DFT results

## wurtzite GaN in P63mc, B on Ga's site next to P on N's site, charge +1, spin 1/2, about Cs symmetry, nucleus: Ga with 3 N at 1.92 to 1.93 Å and 1 P at 2.26 Å, 2.26 Å from the atom with the most spin
DD-PBE0 on HSE06 geometries results
remark: this charge is never the stable one
⁶⁹Ga quadrupole coupling constant: 12.6 MHz
Voronoi atomic spin population ρ: 0.008 electrons

## monoclinic gallium(III) oxide, N_O-Ga_i complex, charge +1, spin 1/2, on the O site with 3 Ga at a mean 1.87 Å, about Cs symmetry, nucleus: Ga with 3 O at 1.85 to 1.95 Å, 1 N at 1.96 Å and 1 Ga at 2.52 Å, part of the defect and with the most spin
r2SCAN on HSE06 geometries results
remark: this charge is never the stable one
⁶⁹Ga quadrupole coupling constant: -28.4 MHz
Voronoi atomic spin population ρ: 0.236 electrons